Calculated properties

With r2SCAN+U, we obtain for a sodium iron double molybdate(100) slab (C2/c) (top layer O, then MoO and O, from the bulk band edges) an electron affinity χ of 6.9 eV.